Formula, Space group, Functional, Shear modulus [GPa], Young's modulus [GPa], Poisson's ratio σ, Crystallographic density Dx [g cm⁻³], Bulk modulus [GPa], Universal anisotropy factor AU
YMnGeO5, "P-1, triclinic", r2SCAN+U, 58.4, 154, 0.32, 5.20, 141, 0.94
Co3Ni4, "I4/mmm, tetragonal", r2SCAN, 103, 269, 0.30, 9.22, 222, 1.4